Formula, Space group, Case, Theory, Result
V₂Ti₂BeMgO₈, P2₁, -, r2SCAN+U, density 4.10 g/cm^3; formation energy ΔEcp relative to the most competing phases 49 meV atom⁻¹
Ba2SrOs3Ir3B6, F222, (113) surface, r2SCAN, surface energy 1.22 J/m2
Cs₂GeCl₂F₂, Pnma, -, r2SCAN+rVV10, mean refractive index change per unit pressure 32.35 10⁻³ per GPa; maximum stress-optic coefficient 14.3 per TPa; max. AOFM for longitudinal acoustic waves 35.07 10⁻¹⁵ s³/kg; highest value of the Brillouin figure n⁷p²/(ρv) 341.8 10⁻⁹ m² s/kg
ZnIr₅NiLi₃, Amm2, -, r2SCAN, shear modulus G 74 GPa; elastic modulus (E) 197 GPa
B2CS, I-42d, -, phonons at Γ and the response to a field (r2SCAN), static relative permittivity supplied to AMSET 8.9; polar phonon effective energy ħω_eff 116 meV
CsKSb, Pnma, -, r2SCAN+rVV10, density 3.88 g/cm^3; formation energy ΔEcp relative to the most competing phases 15 meV atom⁻¹; cohesion energy 2.09 eV/atom
HgLa₂O₄, P3̄m1, -, r2SCAN, density 6.86 g/cm^3; formation energy ΔEcp relative to the most competing phases -76 meV atom⁻¹; cohesion energy 5.63 eV/atom
Al₂GaAs₃, P3m1, temperature: 300, "Boltzmann equation in PET-MAD, on a structure that the potential relaxed and DFT didn't", "average κL at 300 K (MLIP, BTE) 42.71 W/mK; lattice thermal conductivity along the most conductive direction at 300 K from the Boltzmann transport equation with a machine-learned potential 45.98 W/mK; MLIP-BTE phonon thermal conductivity at 300 K, minimised over all directions 36.17 W/mK; max/min LTC anisotropy at 300 K (MLIP-BTE) 1.27; orientation-averaged phonon thermal conductivity at 300 K excluding phonon-isotope scattering (BTE with MLIP force constants) 43.27 W/mK; average phonon linewidth-to-frequency ratio at 300 K from the Boltzmann transport equation with a machine-learned interatomic potential 0.35 %"
Lu₃SbTe₂, P3̄m1, -, vdW-DF-cx, formation energy -1.13 eV/atom
ZrP, Fm3̄m, spin-orbit: if heavy, r2SCAN, electrical resistivity of a square nanowire 8 nm wide at 300 K 33.2 μΩ-cm
SnAs₂, Pbam, "temperature: 900, bands: hse06, carriers: holes, doping: 19", "strained cells' levels (r2SCAN, without spin-orbit coupling)", hole deformation potential 1.8 eV
AgTe, Fm-3m, (211) surface, r2SCAN+rVV10, work function 5.36 eV